When a Zn atom (bonded to 4 O at 1.91 to 2.17 Å) in amorphous InGaZnO4 (pristine structure from quench run 4) is calculated with r²SCAN with semicore states (remark: such values missed their lab check; a learned potential made the glass; the sign means little, as η is near 1), the ⁶⁷Zn NQCC (C_Q) is -20.9 MHz.